Calculated properties

| Formula | System | Functional | Remark | C 1s core-level binding energy (CLBE, from the surface's pre-adsorption vacuum level, aligned to one measured peak) [eV] |
|---|---|---|---|---|
| α-cristobalite SiO<sub>2</sub>(101) surface with 4.9 OCH<sub>3</sub> groups per nm² | surface C atom (bonded to 2 H and O, and to O of the adsorbate; 0.1 Å below the adsorbate-free surface's top heavy atom) beside reacted O2 (turned into HO2 (with H from the slab, on C)), at a coverage of 0.61/nm² | r²SCAN ΔSCF on r²SCAN+rVV10 geometries | its lab check passed, but had no case like this; other products may be lower | 292.77 |